Simulation summary

* FeSe (ferrous selenide) (P42/mnm, no. 136): HSE06 hybrid DFT computed least direct gap 1.47 eV
* Cs3LiGe4 (Pnma, no. 62): HSE06 hybrid DFT computed least direct gap 1.62 eV, computed band gap with spin-orbit coupling 1.61 eV
* Mg5As2Te2 (P-3m1, no. 164): HSE06 hybrid DFT computed least direct gap 1.96 eV
* CuCrTiO4 (C2/m, no. 12): r2SCAN+U computed least direct gap 0.91 eV